First-principles data

At the PBEsol on HSE06 geometries level, Mn on Si's site in diamond cubic Si in Fd-3m (charge -2, spin 5/2, about Td symmetry, nucleus: Si with 3 Si at 2.33 Å and 1 Mn at 2.43 Å, 2.43 Å from the atom with the most spin, mean of 4 alike) shows a net spin within the atom's Voronoi cell of 0.045 electrons.
At the HSE level, the complex formed by F incorporated on the C sublattice and a missing Si atom in 4H-carborundum (4H polytype, charge 0, spin 1/2, on the hexagonal site of C and the quasi-cubic site of Si, about C1 symmetry, nucleus: Si with 4 C at 1.83 to 1.90 Å, 1.83 Å from the atom with the most spin, the 3rd highest in isotropic coupling's size of 3 such) shows a net spin within the atom's Voronoi cell of 0.014 electrons, a site-projected net spin of s character (PAW sphere) of -0.003 electrons, a p-projected spin magnetization within the atom's PAW sphere of -0.006 electrons and an integrated d spin density inside the atomic PAW sphere of 0.011 electrons.
According to DD-PBE0 on HSE06 geometries, the complex formed by N incorporated on the O sublattice and N incorporated on the O sublattice in monoclinic hafnium(IV) oxide (charge +2, spin 1, on the O site with 3 Hf at a mean 2.08 Å and the O site with 3 Hf at a mean 2.08 Å, about C1 symmetry, nucleus: Hf with 5 O at 2.01 to 2.16 Å and 2 N at 2.22 to 2.35 Å, 2.22 Å from the atom with the most spin) has a net spin within the atom's Voronoi cell of 0.079 electrons.
According to DD-PBE0 on HSE06 geometries, the complex formed by Al incorporated on the Si sublattice and a missing N atom in beta-trisilicon tetranitride (charge +1, spin 1/2, on the N site with 3 Si at a mean 1.73 Å, about Cs symmetry, nucleus: Si with 3 N at 1.69 Å, with the most spin, mean of 2 alike) (remark: this charge is never the stable one) has a net spin within the atom's Voronoi cell of 0.267 electrons.
At the HSE level, the complex formed by Al incorporated on the Si sublattice and H in an interstitial position in alpha-quartz silicon(IV) oxide (charge +1, spin 1/2, about C1 symmetry, nucleus: Si with 4 O at 1.59 to 1.67 Å, 1.67 Å from the atom with the most spin) (remark: HSE06, which gave the structure, may spread the hole too far) shows a net spin within the atom's Voronoi cell of -0.012 electrons, a site-projected net spin of s character (PAW sphere) of -0.003 electrons, a p-projected spin magnetization within the atom's PAW sphere of -0.008 electrons and an integrated d spin density inside the atomic PAW sphere of -0.004 electrons.